Calculated properties

V3Zn (Pm-3m), in the ferromagnetic phase by optB88-vdW (remark: doubtful: it includes the strain energy of another functional's geometry) => formation energy 0.07 eV per atom
PtAgCu2Al6 (P3m1) by GGA-PBEsol => formation energy -0.34 eV per atom
VNb2CN2 (P-3m1) by AM05 (remark: doubtful: it includes the strain energy of another functional's geometry) => formation energy -1.06 eV per atom
LiNa2F6 (P321) by r2SCAN meta-GGA (remark: doubtful: a missing or small moment may come from starting with too little spin, or none) => formation energy -1.72 eV per atom